First-principles data

Task: estimate the r2SCAN result for ordered Si0.5Ge2.5N4 in Pm, No. 6 (-0.75% (001) biaxial strain).
Answer: CBM effective mass 0.30 mₑ

Q: What does PBE give for ordered In0.75Ga0.25P in Cm, No. 8 (+0.5% (100) biaxial strain)?
A: The cell parameter a is 15.31 Å, the length of lattice vector b is 4.143 Å, the c-axis lattice parameter is 7.185 Å, the density ρ is 4.435 g/cm^3, the mean nearest-neighbour distance is 2.491 Å and the shortest In nearest-neighbour distance is 2.540 Å.

Q: What does MACE-MPA-0 (machine-learned potential) give for Na4PtRuSb4 in C2/m, No. 12 (+1.5% [010] uniaxial strain)?
A: The strain energy Es is 0.698 meV atom⁻¹ and the uniaxial stress σ (positive in tension) is 0.566 GPa.

Q: What does PBEsol give for C15 ZrV2 in Fd-3m (+1% biaxial strain in the (110) plane, other dimensions held)?
A: The mean nearest-neighbour distance is 2.721 Å, the shortest V nearest-neighbour distance is 2.565 Å and the longest center-to-vertex distance in the V coordination polyhedron is 2.590 Å.

Task: estimate the GFN1-xTB (tight binding) result for AlGa3In2N6 in P3m1, No. 156.
Answer: B0 90 GPa

Q: What does PBE+D4 give for SrCd2Ag in P4/mmm (on the lattice of SrIn2Ag)?
A: The Fermi velocity averaged over the Fermi surface is 5.675 10⁵ m/s.

Task: estimate the PBEsol result for Na4Rh2HgSi in R3m.
Answer: theoretical bandgap 0.00 eV

Task: estimate the LDA result for an isolated sheet of ordered In0.5Ga0.5Se (-0.8% in-plane uniaxial strain perpendicular to the shortest lattice vector) (remark: doubtful).
Answer: ionisation energy 6.07 eV